ZrSiO4 (zirconium orthosilicate) (I41/amd, No. 141), substitutional sodium impurity at the silicon site, substitution level 1/6 by SevenNet-0 (machine-learned potential) → substitution energy 10.77 eV
Ta2NbMo2S10 (P1, No. 1), substitutional iodine impurity at the sulfur site (site 5 of 10), substitution level 1/20 by r2SCAN+rVV10+SOC (remark: doubtful: it includes the strain energy of another functional's geometry) → substitution energy 0.49 eV
TaMoS3Te (P2/m, No. 10), substitutional antimony impurity at the molybdenum site, substitution level 1/4 by r2SCAN+rVV10 → substitution energy 3.86 eV
Y2C3N6 (C2/m, No. 12), substitutional manganese impurity at the yttrium site, substitution level 1/6 by DFT-r2SCAN → substitution energy 5.91 eV
Cu2ZnSnS4 (I-42m), Pb substituting for Zn, 1 in 4 by DFT-r2SCAN → substitution energy 1.86 eV
Ni3Ti-type TiPt3, substitutional hafnium impurity at the titanium site (site 2 of 2), substitution level 1/8 by SevenNet-0 (machine-learned potential) → substitution energy -0.85 eV
Heusler Rh2CuSn (Fm-3m, No. 225), substitutional ruthenium impurity at the rhodium site, substitution level 1/16 by DFT-PBEsol → substitution energy 1.02 eV
YbNi2B2C (ytterbium nickel borocarbide) (I4/mmm, No. 139), substitutional germanium impurity at the carbon site, substitution level 1/5 by DFT-r2SCAN → substitution energy 2.64 eV
GeSiO4 (Pmmm, No. 47), substitutional fluorine impurity at the oxygen site (next to 3 Ge), substitution level 1/32 by SevenNet-0 (machine-learned potential) → substitution energy 0.32 eV
omega-titanium, substitutional rhenium impurity (11-fold site), substitution level 1/36 by DFT-HSE06 → substitution energy -0.37 eV
Pb4Cd2SnTe7 (Cm, No. 8), substitutional silver impurity at the lead site (site 2 of 4), substitution level 1/12 by SG4 → substitution energy 0.98 eV
ZrTi5C6 (P4/mmm), B substituting for C (site 3 of 4), 1 in 24 by DFT-r2SCAN → substitution energy 1.66 eV
Hf3S4Te2 (C2/m), Bi substituting for Hf (5-fold site), 1 in 9 by r2SCAN+D3(BJ) → substitution energy 4.20 eV
Zn8S4Se3Te (P3m1), P substituting for S (site 3 of 4), 1 in 12 by SevenNet-l3i5 (machine-learned potential) → substitution energy 1.68 eV
In3Ga2Sb5 (F222, No. 22), substitutional tin impurity at the antimony site (site 3 of 3), substitution level 1/15 by DFT (LDA) (remark: doubtful: it includes the strain energy of another functional's geometry) → substitution energy 0.70 eV
famatinite-type Cu3AsSe4, substitutional antimony impurity at the selenium site, substitution level 1/16 by DFT-HSE06 → substitution energy 1.29 eV
Ca2Cu3Ga2 (C2/m), Li substituting for Ga, 1 in 8 by DFT-r2SCAN → substitution energy 1.07 eV
Sr2Pt4Ga3Sn (P-4m2, No. 115), substitutional cadmium impurity at the tin site, substitution level 1/4 by DFT-PBEsol → substitution energy 0.66 eV
Ge (germanium) (P43212, No. 96), substitutional beryllium impurity (site 2 of 2), substitution level 1/24 by DFT-PBEsol (remark: doubtful) → substitution energy 1.50 eV
NbIr (P4/mmm), Mo substituting for Nb, 1 in 16 by MACE-MPA-0 (machine-learned potential) → substitution energy 0.43 eV
FePdNi6 (P-6m2, No. 187), substitutional manganese impurity at the nickel site (site 1 of 2), substitution level 1/18 by DFT-HSE06 (remark: doubtful: it includes the strain energy of another functional's geometry) → substitution energy -0.94 eV
HfRhPtAl (I-4m2), Sc substituting for Hf, 1 in 8 by r2SCAN-L → substitution energy -0.37 eV
Hf2CoAl8 (Cmmm, No. 65), substitutional indium impurity at the aluminum site (site 1 of 3), substitution level 1/24 by DFT-r2SCAN → substitution energy 0.72 eV
4H-silicon carbide, substitutional tungsten impurity at the silicon site (site 1 of 2), substitution level 1/16 by DFT (LDA) (remark: doubtful: it includes the strain energy of another functional's geometry) → substitution energy 4.69 eV